Relaxed structures from a DFT study of interstitial H at the In core of the perfect 60° dislocation in InP (F-43m)

They can include metastable forms and reference structures, such as a clean host or a free molecule. Learned potentials proposed many of the starting structures, and made any amorphous part.

The defect in the dipole's cell (HIn288P288, charge -3), relaxed in r2SCAN:
577
Lattice="19.6787 -20.5315 -0.9592 23.5939 20.5315 0.4259 0 0 16.707" pbc="T T T"
P 25.733 -0.454 -0.315
P 23.919 -3.839 -0.061
In 19.045 -2.971 -0.065
In 26.334 -2.974 -0.058
P 16.705 -3.88 0.041
P 21.704 -7.252 0.125
P 29.085 -7.177 0.137
In 24.112 -6.398 0.091
P 31.567 -3.546 0.083
P 21.508 -17.526 0.207
In 23.966 -16.652 0.201
P 24.133 -14.085 0.223
In 26.581 -13.249 0.229
P 26.638 -10.664 0.192
In 21.772 -9.812 0.2
In 29.075 -9.787 0.218
In 16.903 -6.417 0.208
In 31.512 -6.194 0.191
P 11.424 -0.631 0.239
In 16.79 -16.681 0.262
P 16.941 -14.125 0.336
In 19.335 -13.239 0.261
P 19.371 -10.682 0.261
In 14.616 -9.849 0.397
P 14.547 -7.319 0.408
In 34.195 -2.866 0.39
P 12.239 -10.713 0.536
In 12.062 -3.082 0.453
In 9.823 -6.613 0.642
P 42.142 -0.459 0.568
P 34.964 -0.379 0.593
In 37.434 0.44 0.569
P 7.409 -7.327 0.769
P 9.802 -4.125 0.8
P 37.989 2.96 0.762
In 5.358 -2.925 0.928
In 33.444 4.063 0.937
In 35.848 7.3 0.887
P 33.432 6.574 1.007
P 6.047 -0.443 1.138
In 1.316 0.473 1.098
In 31.013 10.687 1.112
In 8.576 0.391 1.161
P 9.213 2.904 1.193
P 31.073 3.237 1.154
In 28.644 7.383 1.224
P 28.608 9.905 1.234
In 11.796 3.615 1.281
P 11.773 6.261 1.258
P 26.299 6.442 1.333
In 14.187 7.219 1.325
P 14.205 9.834 1.259
P 21.484 9.818 1.348
In 16.64 10.684 1.325
In 23.88 10.699 1.317
P 16.723 13.267 1.317
P 23.95 13.256 1.346
In 26.342 14.161 1.302
In 26.435 3.896 1.401
P 19.114 6.392 1.391
In 21.516 7.256 1.384
In 19.167 14.104 1.361
P 19.406 16.665 1.421
P 26.548 16.709 1.392
In 21.858 17.553 1.429
P 14.921 -0.553 1.473
P 16.859 2.958 1.453
P 24.096 2.969 1.499
In 19.265 3.827 1.486
In 17.261 0.409 1.638
P 22.148 -0.456 1.737
P 29.298 -0.406 1.74
In 24.514 0.433 1.738
P 20.271 -3.846 2.043
In 22.655 -2.983 2.003
In 31.407 0.869 1.97
P 27.666 -3.788 2.066
In 15.497 -3.002 2.111
In 30.119 -2.884 2.117
P 25.368 -7.235 2.191
In 20.482 -6.396 2.207
In 27.793 -6.363 2.207
P 17.924 -17.566 2.342
In 20.342 -16.657 2.3
P 20.516 -14.097 2.344
In 22.934 -13.227 2.312
P 22.985 -10.661 2.289
P 30.275 -10.713 2.319
In 25.409 -9.809 2.273
P 18.103 -7.274 2.296
P 32.726 -7.149 2.302
In 15.794 -13.237 2.435
In 18.182 -9.821 2.354
In 35.199 -6.372 2.442
P 15.8 -10.697 2.474
In 13.357 -6.48 2.511
P 13.219 -3.96 2.52
P 35.396 -3.796 2.483
In 11.043 -9.911 2.642
In 37.907 -2.987 2.552
P 11.011 -7.402 2.712
P 38.555 -0.474 2.651
In 41.006 0.433 2.657
In 34.037 0.672 2.755
In 6.284 -6.435 2.876
In 8.775 -3.168 2.917
In 36.932 3.914 2.866
P 6.375 -3.901 2.998
P 34.543 3.159 3.01
P 37.003 6.446 2.963
In 32.252 7.37 3.117
P 2.46 -0.421 3.176
In 4.924 0.471 3.219
P 5.476 3.001 3.246
P 32.214 9.886 3.185
P 9.528 -0.729 3.282
In 7.989 3.802 3.276
In 29.914 4.061 3.262
P 8.103 6.388 3.281
P 29.856 6.574 3.292
In 10.57 7.198 3.333
In 27.437 10.742 3.335
In 13.004 10.762 3.332
In 13.558 0.265 3.437
P 13.14 2.844 3.393
P 15.449 6.372 3.43
In 25.105 7.292 3.424
P 17.86 9.813 3.418
P 25.061 9.843 3.404
In 20.278 10.672 3.435
P 20.363 13.237 3.445
P 27.477 13.279 3.382
In 22.777 14.121 3.44
P 27.637 3.028 3.491
In 15.555 3.786 3.509
P 22.728 6.403 3.479
In 17.871 7.238 3.468
P 23.016 16.676 3.508
In 25.432 17.599 3.489
P 20.513 2.972 3.597
In 22.893 3.847 3.575
P 18.535 -0.454 3.77
In 20.908 0.429 3.79
In 28.087 0.516 3.802
P 25.761 -0.457 3.853
P 23.922 -3.837 4.115
In 19.045 -2.971 4.112
In 26.339 -2.981 4.123
P 16.705 -3.88 4.218
P 21.706 -7.25 4.301
P 29.086 -7.177 4.314
In 24.114 -6.397 4.268
P 31.573 -3.554 4.267
P 21.514 -17.523 4.38
In 16.795 -16.678 4.441
In 23.971 -16.65 4.376
P 24.135 -14.083 4.399
In 19.337 -13.237 4.438
In 26.583 -13.249 4.405
P 19.373 -10.68 4.438
P 26.639 -10.663 4.368
In 21.773 -9.81 4.377
In 29.076 -9.788 4.394
In 16.902 -6.417 4.384
In 31.516 -6.204 4.369
P 11.422 -0.633 4.417
P 16.943 -14.122 4.513
In 14.615 -9.85 4.575
P 14.546 -7.32 4.586
In 12.06 -3.084 4.63
In 34.204 -2.883 4.568
P 12.237 -10.715 4.714
P 42.17 -0.463 4.721
In 9.822 -6.615 4.819
P 35.016 -0.404 4.803
In 37.481 0.44 4.76
P 7.408 -7.33 4.946
P 37.993 2.965 4.945
P 9.801 -4.127 4.977
In 5.356 -2.924 5.105
In 33.44 4.05 5.133
In 35.847 7.298 5.069
P 33.433 6.563 5.19
P 6.042 -0.441 5.316
In 8.571 0.391 5.338
In 1.335 0.474 5.264
P 31.083 3.185 5.332
In 31.011 10.684 5.291
P 9.211 2.903 5.37
P 11.771 6.26 5.435
In 28.655 7.354 5.396
P 14.205 9.831 5.435
P 28.612 9.882 5.406
In 11.795 3.614 5.458
P 26.303 6.431 5.506
In 14.186 7.218 5.502
P 21.48 9.82 5.526
In 16.641 10.678 5.5
In 23.876 10.703 5.497
P 16.727 13.258 5.489
P 23.947 13.26 5.525
In 19.169 14.101 5.535
In 26.338 14.167 5.48
P 14.918 -0.554 5.65
P 16.856 2.958 5.63
In 26.453 3.883 5.58
P 19.11 6.394 5.568
In 21.513 7.258 5.563
P 19.413 16.662 5.592
P 26.544 16.714 5.57
In 21.865 17.553 5.603
P 24.107 2.967 5.672
In 19.261 3.829 5.664
In 17.258 0.409 5.815
P 22.159 -0.455 5.908
P 29.327 -0.406 5.921
In 24.528 0.431 5.908
P 20.273 -3.845 6.22
P 27.669 -3.79 6.246
In 22.656 -2.983 6.18
In 31.452 0.838 6.243
In 15.497 -3.002 6.288
In 30.123 -2.889 6.302
In 25.411 -9.808 6.45
P 25.369 -7.235 6.368
In 20.483 -6.395 6.383
In 27.795 -6.365 6.387
P 17.938 -17.56 6.517
In 20.353 -16.653 6.475
P 20.521 -14.094 6.52
In 22.938 -13.225 6.488
P 22.987 -10.659 6.466
P 30.274 -10.715 6.496
In 18.182 -9.82 6.531
P 18.104 -7.274 6.473
P 32.726 -7.155 6.481
In 15.795 -13.236 6.614
In 35.202 -6.389 6.614
P 35.411 -3.819 6.649
P 15.8 -10.696 6.651
In 13.356 -6.482 6.688
P 13.219 -3.962 6.696
In 37.919 -2.996 6.727
In 11.041 -9.914 6.82
P 38.645 -0.497 6.799
In 41.069 0.435 6.817
P 11.01 -7.405 6.889
In 34.108 0.663 6.963
In 6.283 -6.435 7.052
In 8.775 -3.168 7.094
In 36.932 3.917 7.052
P 37.004 6.447 7.143
P 6.373 -3.9 7.174
P 34.543 3.161 7.208
In 32.248 7.365 7.298
P 2.452 -0.416 7.359
In 4.918 0.472 7.398
P 5.474 3.002 7.423
P 32.212 9.881 7.362
P 9.527 -0.729 7.458
In 7.987 3.802 7.453
In 29.937 4.024 7.465
P 8.102 6.388 7.458
P 29.861 6.544 7.466
In 10.569 7.197 7.51
In 27.436 10.74 7.5
In 13.004 10.757 7.509
In 13.558 0.265 7.614
P 13.139 2.845 7.57
P 15.449 6.373 7.608
In 17.87 7.24 7.647
In 25.108 7.286 7.597
P 17.858 9.816 7.598
P 25.061 9.839 7.577
In 20.275 10.675 7.614
P 20.36 13.241 7.625
P 27.476 13.277 7.554
In 22.774 14.125 7.62
P 27.645 3.009 7.668
In 15.554 3.786 7.686
In 22.897 3.845 7.747
P 22.729 6.401 7.653
P 23.013 16.681 7.688
In 25.43 17.603 7.669
P 20.515 2.972 7.77
P 18.536 -0.454 7.944
P 25.758 -0.463 8.027
In 20.91 0.429 7.96
In 28.091 0.491 7.986
P 23.921 -3.84 8.292
In 19.045 -2.971 8.288
In 26.338 -2.985 8.304
In 24.113 -6.399 8.445
P 16.704 -3.88 8.394
P 31.582 -3.555 8.445
P 26.639 -10.664 8.545
P 21.705 -7.251 8.478
P 29.087 -7.179 8.492
In 31.517 -6.202 8.547
P 21.513 -17.524 8.56
In 16.807 -16.673 8.618
In 23.97 -16.651 8.554
P 24.134 -14.084 8.576
In 19.342 -13.235 8.615
In 26.583 -13.249 8.582
P 19.374 -10.679 8.614
In 21.774 -9.81 8.553
In 29.076 -9.789 8.571
In 16.901 -6.418 8.561
P 11.421 -0.632 8.594
P 16.949 -14.119 8.689
In 34.223 -2.907 8.734
In 14.613 -9.852 8.752
P 14.546 -7.321 8.762
In 12.06 -3.084 8.806
P 12.235 -10.719 8.891
P 35.21 -0.487 8.892
P 42.157 -0.456 8.923
In 37.611 0.435 8.905
In 9.822 -6.615 8.996
P 7.407 -7.329 9.121
P 38.011 2.971 9.121
P 9.801 -4.127 9.153
In 35.839 7.292 9.249
In 5.355 -2.924 9.282
In 33.403 4.043 9.325
P 33.425 6.558 9.37
P 6.04 -0.44 9.493
In 8.571 0.392 9.515
In 1.326 0.475 9.453
P 9.211 2.904 9.547
In 31.01 10.685 9.466
P 31.065 3.142 9.555
In 11.795 3.614 9.636
P 11.771 6.26 9.612
In 28.65 7.363 9.556
P 14.204 9.833 9.615
P 28.61 9.889 9.573
P 19.112 6.393 9.745
P 26.304 6.424 9.678
In 14.185 7.219 9.68
In 21.515 7.257 9.738
P 21.482 9.819 9.702
In 16.64 10.681 9.681
In 23.878 10.702 9.67
P 16.722 13.262 9.675
P 23.947 13.259 9.7
In 19.165 14.104 9.716
In 26.339 14.165 9.654
P 26.544 16.713 9.746
P 14.921 -0.553 9.826
P 16.858 2.958 9.806
P 24.107 2.965 9.845
In 19.264 3.828 9.839
In 26.458 3.872 9.754
P 19.41 16.665 9.777
In 21.861 17.558 9.784
In 17.261 0.409 9.991
P 22.15 -0.458 10.08
P 29.314 -0.421 10.097
In 24.518 0.428 10.079
In 31.538 0.704 10.3
P 20.271 -3.847 10.396
P 27.662 -3.8 10.425
In 22.654 -2.985 10.357
P 25.365 -7.241 10.545
In 15.497 -3.001 10.464
In 30.112 -2.884 10.47
P 22.984 -10.663 10.643
In 25.409 -9.812 10.627
P 18.102 -7.275 10.649
In 20.481 -6.397 10.56
In 27.79 -6.37 10.564
P 17.935 -17.563 10.699
In 20.35 -16.655 10.656
P 20.519 -14.096 10.698
In 22.936 -13.228 10.666
P 30.275 -10.714 10.673
In 18.181 -9.822 10.707
P 32.724 -7.148 10.663
In 15.794 -13.24 10.789
P 15.8 -10.699 10.828
In 35.198 -6.377 10.802
P 35.4 -3.805 10.848
In 13.357 -6.48 10.864
P 13.219 -3.96 10.873
In 37.908 -2.987 10.907
In 34.195 0.61 10.942
In 11.042 -9.911 10.995
P 38.607 -0.485 11.033
In 41.04 0.433 11.026
P 11.011 -7.402 11.065
In 6.283 -6.434 11.228
In 36.917 3.907 11.226
In 8.775 -3.168 11.27
P 37.004 6.44 11.317
P 6.374 -3.9 11.351
P 34.537 3.122 11.367
P 2.452 -0.419 11.54
In 32.238 7.371 11.473
P 32.212 9.888 11.538
P 9.527 -0.728 11.635
In 4.918 0.471 11.577
P 5.474 3.001 11.601
In 7.987 3.802 11.631
In 29.912 4.065 11.62
P 8.102 6.388 11.635
P 29.842 6.582 11.635
P 13.14 2.845 11.747
In 10.569 7.198 11.688
In 27.439 10.737 11.675
In 13.003 10.762 11.689
P 27.478 13.276 11.729
In 13.559 0.266 11.79
P 27.642 3.001 11.844
P 15.45 6.373 11.785
P 22.732 6.4 11.828
In 17.871 7.24 11.824
In 25.112 7.286 11.768
P 17.859 9.816 11.776
P 25.063 9.838 11.751
In 20.277 10.675 11.791
P 20.361 13.24 11.803
In 22.775 14.124 11.796
In 25.43 17.601 11.846
P 20.516 2.971 11.946
In 15.556 3.786 11.862
In 22.897 3.843 11.92
P 23.012 16.681 11.866
P 18.538 -0.454 12.121
In 20.912 0.428 12.137
In 28.076 0.471 12.149
P 25.733 -0.464 12.197
H 31.547 0.489 12.306
P 23.915 -3.844 12.469
In 19.046 -2.97 12.465
In 26.33 -2.982 12.478
In 24.11 -6.402 12.622
P 16.705 -3.879 12.571
P 31.569 -3.539 12.621
P 21.512 -17.525 12.739
In 23.969 -16.652 12.732
P 26.639 -10.664 12.723
In 21.77 -9.813 12.73
In 29.076 -9.787 12.749
P 21.702 -7.254 12.654
P 29.086 -7.177 12.67
In 16.903 -6.416 12.738
In 31.512 -6.187 12.726
In 16.79 -16.682 12.794
P 24.134 -14.085 12.754
In 19.335 -13.24 12.792
In 26.583 -13.249 12.76
P 19.37 -10.683 12.791
P 11.422 -0.631 12.769
P 16.942 -14.126 12.866
In 14.617 -9.848 12.928
P 14.547 -7.318 12.939
In 34.204 -2.847 12.917
In 12.061 -3.082 12.982
P 12.239 -10.711 13.067
P 42.156 -0.461 13.111
P 35 -0.379 13.131
In 37.457 0.426 13.11
In 9.823 -6.613 13.172
P 7.408 -7.326 13.298
P 9.802 -4.126 13.329
P 37.992 2.952 13.294
In 35.848 7.302 13.42
In 5.356 -2.925 13.459
In 33.431 4.052 13.488
P 33.437 6.569 13.535
In 1.325 0.473 13.634
In 31.01 10.689 13.643
P 6.041 -0.441 13.67
In 8.571 0.392 13.691
P 9.211 2.904 13.724
P 31.042 3.316 13.731
In 28.648 7.371 13.739
In 11.796 3.614 13.812
P 11.772 6.261 13.789
P 14.205 9.833 13.791
P 28.609 9.896 13.755
In 23.88 10.701 13.845
In 26.341 14.162 13.831
In 26.448 3.878 13.914
P 19.114 6.393 13.921
P 26.303 6.429 13.855
In 14.186 7.219 13.857
In 21.517 7.256 13.913
P 21.484 9.818 13.878
In 16.64 10.683 13.858
P 16.724 13.264 13.854
P 23.949 13.258 13.876
In 19.167 14.106 13.894
P 26.545 16.71 13.922
P 14.922 -0.553 14.003
P 16.859 2.958 13.982
P 24.101 2.965 14.023
In 19.265 3.828 14.015
P 19.406 16.666 13.955
In 21.858 17.554 13.963
In 31.385 0.832 14.113
In 17.262 0.409 14.168
P 22.15 -0.458 14.262
P 29.23 -0.406 14.311
In 24.519 0.428 14.258
In 22.653 -2.985 14.533
P 20.27 -3.847 14.573
P 27.661 -3.794 14.598
In 15.498 -3.001 14.641
In 30.104 -2.85 14.643
P 25.365 -7.24 14.722
In 20.481 -6.397 14.737
In 27.789 -6.364 14.739
In 20.342 -16.658 14.831
In 22.934 -13.229 14.842
P 22.984 -10.663 14.82
P 30.275 -10.713 14.85
In 25.408 -9.811 14.803
P 18.102 -7.276 14.826
P 32.724 -7.147 14.835
P 17.925 -17.566 14.873
P 20.516 -14.098 14.874
In 18.18 -9.823 14.884
In 15.79 -13.242 14.965
P 15.799 -10.7 15.004
In 13.358 -6.479 15.041
In 35.196 -6.366 14.974
P 13.219 -3.959 15.049
P 35.389 -3.792 15.016
In 37.9 -2.988 15.086
In 11.043 -9.909 15.171
P 11.012 -7.4 15.243
P 38.564 -0.48 15.197
In 41.008 0.432 15.195
In 33.882 0.655 15.25
In 6.284 -6.434 15.406
In 8.777 -3.167 15.447
In 36.915 3.903 15.393
P 6.375 -3.9 15.527
P 34.534 3.125 15.542
P 37 6.437 15.491
In 32.246 7.371 15.641
P 2.454 -0.421 15.719
P 32.214 9.888 15.713
P 9.529 -0.728 15.81
In 4.92 0.47 15.755
P 5.475 3 15.779
In 7.988 3.802 15.807
In 29.884 4.098 15.811
P 8.103 6.388 15.812
P 29.841 6.608 15.832
P 13.141 2.845 15.923
In 10.569 7.199 15.864
In 25.11 7.287 15.945
P 25.063 9.839 15.929
In 27.438 10.74 15.856
In 13.003 10.764 15.863
P 27.478 13.277 15.908
In 13.561 0.266 15.967
P 27.62 3.039 16.03
In 15.557 3.786 16.039
P 15.451 6.373 15.961
P 22.731 6.401 16.006
In 17.872 7.239 16
P 17.86 9.815 15.952
In 20.279 10.674 15.966
P 20.362 13.239 15.978
In 22.777 14.121 15.972
P 23.014 16.677 16.042
In 25.431 17.598 16.022
P 20.515 2.971 16.124
In 22.896 3.845 16.098
P 18.537 -0.454 16.299
In 20.911 0.428 16.317
In 28.054 0.526 16.338
